First-principles data

According to r2SCAN meta-GGA, LaAu5Cd (I-4m2) has a modulus of elasticity in shear of 25 GPa and a Young's modulus E of 70 GPa.
According to r2SCAN meta-GGA, Ta2CoSi2 (C2/m) has a modulus of elasticity in shear of 128 GPa and a Young's modulus E of 325 GPa.